According to GGA-PBEsol, N at the Σ19 (116)[1-10] symmetric tilt grain boundary in bcc W (1.62 solute atoms per nm²) (remark: the same calculation in r2SCAN missed its lab check) has a ΔE$_{seg}$ of the lowest-energy segregation site vs. the most stable bulk W site (negative = favourable) of -2.69 eV.